Calculated properties

Calculations on a (110)-oriented film of ZrTiCoPd (thickness ≈ 8 Å, indices referred to the ordered cell, Fe substituted for the outermost Co) with PBEsol yield an E_vac − EF of 4.0 eV.
Calculations on the TiAl5 (010) surface (C2/m, monoclinic) (slab thickness = 8.5 Å) with r2SCAN yield an E_vac − EF of 3.9 eV.
Calculations on the Zr5Zn (110) surface (P4/mmm, tetragonal) (slab thickness = 8.9 Å) with SG4 yield an E_vac − EF of 3.9 eV.
Calculations on a two-dimensional crystal of CoTe (P4/nmm, tetragonal) (3-layer stack) with HSE06 yield an E_vac − EF of 4.4 eV.
Calculations on the Zr5Se4 (110) surface (I4/m, tetragonal) (slab thickness = 21.9 Å) with HSE06 yield an E_vac − EF of 3.4 eV.
With r2SCAN, we obtain for the (001) surface of Pd8CuGe2 (Immm) (11.5 Å film) an E_vac − EF of 4.9 eV.
Calculations on the Ba8Pt3Pd2 (110) surface (C2/m, monoclinic) (slab thickness = 15.3 Å) with HSE06 (remark: doubtful: the differences between the cells may be largely numerical noise or rounding) yield an E_vac − EF of 2.2 eV.
Calculations on the GdPtP (11-20) surface (P-6m2, hexagonal) (slab thickness = 6.2 Å) with PBEsol yield an E_vac − EF of 4.0 eV.
Calculations on the Rh2In5 (100) surface (C2/m, monoclinic) (slab thickness = 13.2 Å) with HSE06 yield an E_vac − EF of 4.4 eV.
Calculations on the Hf4AuSnN2 (11-20) surface (P-6m2, hexagonal) (slab thickness = 4.8 Å) with HSE06 yield an E_vac − EF of 3.5 eV.
Calculations on the Ta3Mo8 (100) surface (C2/m, monoclinic) (slab thickness = 11.3 Å) with r2SCAN+rVV10 yield an E_vac − EF of 3.8 eV.
Calculations on a sheet of Ti2MnTe6 with HISS yield an E_vac − EF of 5.4 eV.